Calculated properties

Crystal, Symmetry, System, Theory, Remark, Result
amorphous oxide of Ga and Zn in the atomic ratio 1:2, -, "Zn atom (bonded to 4 O; 2.52 Å from the defect) at interstitial H (charge -1; as a hydroxyl; nearest metals Ga at 2.4 Å, Zn at 2.5 Å, Zn at 2.5 Å, Zn at 2.7 Å and Zn at 2.7 Å)", LAK on r²SCAN geometries, "such values missed their lab check; a learned potential made the glass; metals trap two of the electrons, and in HSE06 such forms are almost never as stable as charge +1; includes a lasting rearrangement of the glass; the sign means little, as η is near 1", ⁶⁷Zn C_Q -23.9 MHz
"a 6-atom Co cluster on hydroxylated monoclinic HfO2(-111), with 2.3 terminal OH and 2.3 bridging OH per nm²", -, "lowest form found, unreacted with the surface", HSE06+D3(BJ)//r²SCAN+rVV10, the same calculation in r2SCAN+rVV10 missed its lab check; rests on an intact structure that is metastable against reacting with the surface; the program warned about an electronic state, "binding energy per atom relative to isolated adatoms (positive = bound) 0.94 eV; average binding energy per atom of the supported cluster, free-atom reference (positive = bound) 2.25 eV; fragmentation energy into adsorbed clusters of 4 and 2 atoms 0.43 eV"
gaseous VF5 in the saturated vapor over solid VF5, -, "chain structure, space group Pnma, 8 formula units per primitive cell", rev-vdW-DF2, this method missed its lab check on differences between like compounds; melting and decomposition are ignored; this functional's sublimation energies depend on the pseudopotentials, mole fraction x at the 1 Torr vapor-pressure temperature 1
added Ir atom in a-La2Si2O7, -, "charge +2, mean over cells' lowest sites", r²SCAN, a learned potential made the glass, net atomic charge of Ir from Bader analysis 0.88 e; net magnetic moment (spin) 1 μB
α-Al2O3, R-3c, "interstitial Fe, charge +3, 1 unpaired electron, no free-carrier scattering, averaged over directions", PBEsol (partly with r²SCAN force constants) + T-matrix and Boltzmann transport, the same calculation in r2SCAN missed its lab check on dopants that give free carriers; the defect's scattering is probably a little low; leaves out scattering by the defect's spin or reorientation; sensitive to a small gap between the defect's levels, "lattice contribution to the thermal conductivity at room temperature with 1 × 10¹⁷ defects per cm³ 36.4 W/(m K); lattice thermal conductivity at room temperature for a defect concentration of 1 × 10¹⁸ cm⁻³ 36.3 W/(m K); κ_ph (T = 300 K, n_def = 1 × 10¹⁹ cm⁻³) 34.8 W/(m K); κ_L at room temperature with 1 × 10²⁰ defects/cm³ 26.3 W/(m K); κ_lat(300 K) at a defect concentration of 1×10²¹ cm⁻³ 12.8 W/(m K)"
"In-Ga-Zn oxide (amorphous, 2:1:3 metal atomic ratio)", -, "O atom (bonded to 1 In and 3 Zn; 2.79 Å from the defect) at interstitial H (charge -1; as H on metal; nearest metals Zn at 1.7 Å, Zn at 1.9 Å, Zn at 2.5 Å, Zn at 2.8 Å and Zn at 3.1 Å)", LAK on r²SCAN geometries, such values missed their lab check; a learned potential made the glass; usually not the lowest form at this charge; includes a lasting rearrangement of the glass, C_Q(¹⁷O) 3.07 MHz
p(2×2)-O on Ru(0001) at a quarter monolayer in hcp hollows, -, "band of the rock of CH3 bonded to Al and Ru (the higher in wavenumber of 2 such; one mode per cell) at the reacting site after the step AlMe3 → AlMe2* + Me*, 1.0 nm² cell", r²SCAN+rVV10, such values missed their lab check in r2SCAN+rVV10; the product may have lower forms, band position (harmonic approximation) 599 1/cm; harmonic wavenumber with deuterium substituted for hydrogen 460 1/cm
Si at the Σ3 (110) twist grain boundary in bcc W, -, "substituting for W, 4.69 solute atoms per nm²", PBEsol + spin-orbit coupling + Landauer transport, the same calculation in r2SCAN missed its lab check on pure metals' clean boundaries; the functionals differ widely on the added resistance; may not be converged, impurity-induced excess boundary resistance (resistance × area) 0.12 fΩ m²; Sharvin-corrected specific resistance 1.77 fΩ m²; mean reflection coefficient for electrons 57.0 %; areal Landauer conductance 0.3225 ×10¹⁵ S/m²
Mo3Al, Pm-3n, "Cr3Si-type structure, in shear on (001) along [110], other stresses relaxed", RPBE, -, shear component of the Cauchy stress at an imposed shear strain of 21% 17.6 GPa; shear component of the Cauchy stress at an imposed shear strain of 24.5% 19.1 GPa; shear component of the Cauchy stress at an imposed shear strain of 28% 20.1 GPa; shear component of the Cauchy stress at an imposed shear strain of 31.5% 20.3 GPa; shear component of the Cauchy stress at an imposed shear strain of 35% 19.6 GPa
added Y atom in a-AlN, -, "charge +1, mean over cells", PBEsol on r²SCAN geometries, not checked against measurements; a learned potential made the glass; a lower path may be missing, barrier to diffuse 10 Å from its lowest-energy site 4.22 eV
Ni(CH2CHCH2)2 adsorbed on the CH3-precovered Si-terminated NiSi2(111) surface (5.2 CH3/nm²), -, 1.15 nm² cell, rev-vdW-DF2, this method missed its lab check on clean surfaces, adsorption energy ΔE_ads (exothermic negative) -1.62 eV; adsorption energy difference from the bare surface (positive if weaker) 1.27 eV
polar orthorhombic (Pca21) ZrO2 with Y on 6.25% of the cation sites and Nb on 6.25% of the cation sites, -, "clamped to the polar phase's (001) plane at +2% biaxial strain, in its own lowest orientation, one quasi-random Zr28Y2Nb2O64 cell", LDA, not checked against measurements, "min(a_pc, b_pc, c_pc) 4.954 Å; pseudocubic lattice parameter b_pc, with a_pc ≤ b_pc ≤ c_pc 5.124 Å; longest pseudocubic lattice constant 5.321 Å"
"vacancy-compensated Sr-doped Hf0.25Zr0.75O2 in the antipolar Pbca structure, 3.12% Sr on cation sites, 1.56% V_O on O sites", -, "stress-free, one quasi-random Zr24Hf7SrO63 cell", r²SCAN+rVV10, -, average effective coordination number of O 3.4; mean bond length at O sites 2.142 Å
zinc-blende ZnSe, F-43m, "Se on Zn's site, net spin 1 μB at charge +1 and 0 μB at charge 0", DD-r²SCAN, -, (+/0) donor level above the valence band 0.69 eV; (+/0) donor level below the conduction band 2.12 eV
wurtzite GaN co-doped with Be (4.17% of cation sites) and Ge (4.17% of cation sites), -, "stress-free, one quasi-random Ga44Be2Ge2N48 cell, uniform polarization reversal through the layered hexagonal structure", r²SCAN+rVV10, -, average volume per cation in the transition-state structure 21.99 Å3; c/a ratio at the transition state 1.446; computed bandgap energy (at the transition state) 1.88 eV
third transition state in the aqueous cleavage of the Ge-Ge bond of Ge(OH)3-GeH3 (a cluster model of germanium) by acid hydrolysis with H3O⁺, -, "3 further explicit waters, etchant at 1 mol/L, associative path; at this point: 2 H transfers", ωB97M-V/SMD//B3LYP-D4, -, intrinsic atomic orbital (IAO) charge on the Ge center 1.82 e; net atomic charge of the leaving Ge from IAO population analysis -0.22 e
partially F-terminated AlN(0001) (three F to every four top Al atoms), -, "surface F atom (bonded to Al; 0.1 Å below the adsorbate-free surface's top heavy atom; one of 4 alike) beside intact adsorbed Hf(NMe2)4, coverage 1.00 per nm²", r²SCAN ΔSCF on r²SCAN+rVV10 geometries, "its lab check passed, but had no case like this; the slab has an unscreened polarization field; partly dissociated, with a bond stretched by over 18%; the slab's own field lowers the top's lines by roughly 0.55 eV against the substrate's; a bond of the surface opens", "F 1s binding energy (referenced to the vacuum level of the adsorbate-free surface, calibrated to one measured line) 690.37 eV"
InAl3P4, P-43m, "Bi on In's site, an ordered alloy", DD-RSH-CAM, -, highest thermodynamically stable charge state 2 e; lower end of the stable charge-state range 0.00 e
wurtzite ZnS containing 8.33 at.% cadmium relative to total cations, -, "stress-free, one quasi-random Zn44Cd4S48 cell, uniform polarization reversal through the layered hexagonal structure", LDA, not checked against measurements, "energy barrier for polarization reversal 346.6 meV per formula unit; E_reversed − E_initial (dopants fixed in place) 0.0 meV per formula unit; ferroelectric polarization P_s along c, half of the total reversal 2P_s 65.0 μC/cm²"
Ti2CN, I4_1/amd, "nickel hopping between interstitial positions, an ordered alloy", HSE06 on r²SCAN geometries, not checked against measurements; a hybrid on so coarse a k-mesh is unreliable in a metal, migration energy along [100] 1.35 eV
"amorphous Si2N2O surface bearing 1.7 NH2 groups, 3.4 OH groups and 3.4 NH groups per square nanometer", -, "etch step (*N)(*O)2Si(NH2) + HF(g) + H2O(g) → (*N)(*O)2SiF + H2O(g) + NH3(g) (HF replacing NH2, with H2O as the proton's relay), at the Si that starts bonded to O at 1.63, O at 1.64, N at 1.71 and N at 1.72 Å, whose 1.71 Å bond breaks, 1.18 nm² cell", RPBE//r²SCAN+rVV10, "not checked against measurements; one patch of a glass that a learned potential made; one site of one small amorphous model; the surface is metastable, as it has a lower form", energy change on co-adsorbing the two unreacted molecules (negative means bound) -0.91 eV
"initially bare Al(100), then modified (added F: 9.4 per nm²)", -, "recoil ejection of AlF from the surface, kick along the outward normal to the group AlF as a whole, which has 4 Al-F bonds to the surface and whose Al lies 2.09 Å below the highest atom, 1.27 nm² cell at 0 K, one trajectory after a recoil of 10.63 eV, the departing fragment being the kicked atoms with any ligands that hung on them, less any that have broken away", r²SCAN molecular dynamics, "may be off, as the trajectory didn't conserve energy well", force opposing the fragment's departure at 93.62 fs 0.79 eV/Å; force opposing the fragment's departure at 117.09 fs 1.27 eV/Å; force opposing the fragment's departure at 146.97 fs -0.71 eV/Å; force opposing the fragment's departure at 177.29 fs 0.47 eV/Å; force opposing the fragment's departure at 209.41 fs 3.05 eV/Å; force opposing the fragment's departure at 268.2 fs -2.77 eV/Å
"Zn(C2H5)2 + CH3 → Zn(C2H4)(C2H5) + CH4 (abstraction, gas phase)", -, -, ωB97M-V//ωB97X-D3(BJ), -, Eckart tunneling coefficient of the highest-lying transition state at 100 °C 7.6; Eckart tunneling coefficient of the highest-lying transition state at 200 °C 3.2; Eckart tunneling coefficient of the highest-lying transition state at 300 °C 2.2; Eckart tunneling coefficient of the highest-lying transition state at 400 °C 1.8
InGaZnO4 quenched into the amorphous state at 3 K ps⁻¹, -, "Ga atom (bonded to 4 O at 1.81 to 1.88 Å) (the highest in coupling of 3 such), defect-free, quenched sample 6", r²SCAN with semicore states, such values missed their lab check; a learned potential made the glass, C_Q(⁷¹Ga) 18.0 MHz
the reaction AlH(CH3)2* → AlH(CH3)* + CH3* on Al/Ni-terminated NiAl(110) precovered with 22.4 Ni per nm², -, 0.94 nm² cell, rev-vdW-DF2, this method missed its lab check on clean surfaces' barriers; the surface itself rearranges, "E_TS − E(gas-phase reactant) -2.44 eV; TS energy shift, covered minus clean surface, gas-referenced -1.05 eV"
Ta2AlC, P6_3/mmc, point defect Li_Al, optB86b-vdW on r²SCAN geometries, not checked against measurements, "Li impurity formation energy, referenced to bulk Li and bulk Al 1.18 eV"
amorphous oxide of In and Ga in the atomic ratio 3:1, -, "O atom (bonded to 2 In and 2 Ga; 3.40 Å from the defect) at interstitial H (charge -1; as a hydroxyl; nearest metals Ga at 2.7 Å, Ga at 2.7 Å, In at 2.8 Å, In at 2.8 Å and Ga at 3.2 Å)", LAK on r²SCAN geometries, "such values missed their lab check; a learned potential made the glass; metals trap two of the electrons, and in HSE06 such forms are almost never as stable as charge +1; includes a lasting rearrangement of the glass", C_Q(¹⁷O) -2.95 MHz
excess carbon atom in a-W2C, -, "in one cell, at the most stable site, with nearby atoms W 2.07, W 2.14, W 2.14, W 2.15, W 2.20, W 2.21 Å away, without zero-point energy", r²SCAN, not checked against measurements; a learned potential made the glass, "solution energy at the most stable site per atom, relative to diamond 0.20 eV"
SiHCl2 on Ni/Si-terminated NiSi(111) + 1.3 iPr-amd/nm² precoverage, -, "1.54 nm² cell, iPr-amd: N,N'-diisopropylacetamidinate", rev-vdW-DF2, this method missed its lab check on clean surfaces; the clean surface's cell may differ in width, adsorption energy difference from the bare surface (positive if weaker) 0.06 eV
amorphous In-Ga-Zn oxide (In:Ga:Zn = 2:3:1), -, "O vacancy holding one H (charge 0; as H on metal; the missing O was bonded to 1 In, 2 Ga and 1 Zn; nearest metals Ga at 1.8 Å, Ga at 2.2 Å, In at 2.4 Å, Zn at 2.9 Å and Ga at 3.6 Å)", LAK on r²SCAN geometries, not checked against measurements; a learned potential made the glass; it may ionize in a larger cell; this form is never the stable one in HSE06, "standard deviation of the complete electron paramagnetic resonance line shape from hyperfine coupling to indium, gallium and hydrogen nuclei 125.9 mT; overall ESR hyperfine broadening from In, Ga and H nuclei (standard deviation σ, single dominant nucleus excluded) 26.3 mT; unpaired-spin participation ratio relative to the cell size (about 170 atoms) 0.042"
Ru2Si, Pnma, "isolated [100] nanowire with a diameter of 0.87 nm, made, 24 atoms per repeat, as Ru16Si8, 300 K, current along the wire", r²SCAN, not checked against measurements; partly reconstructed from the ideal cut, ballistic electrical conductance for a chemical potential shift of -0.2 eV 3.75 G₀; ballistic electrical conductance for a chemical potential shift of -0.1 eV 2.90 G₀; ballistic electrical conductance for a chemical potential shift of +0.1 eV 3.17 G₀; ballistic electrical conductance for a chemical potential shift of +0.2 eV 4.36 G₀
exchange reaction SnHCl3(g) + SiH4(g) → SnH2Cl2(g) + SiH3Cl(g), -, -, r²SCAN-D4//ωB97X-D3(BJ), not checked against measurements, enthalpy change of the reaction at 298 K -6.7 kJ mol⁻¹